At the DFT (r2SCAN) level, YUBi2 (No. 123) shows a calculated band gap of 0.00 eV.